r²SCAN predicts that Cu self-diffusion in bulk fcc Cu (remark: this method missed its lab check) has a migration barrier of the Cu vacancy of 0.80 eV and a migration barrier of the Cu self-interstitial of 0.13 eV.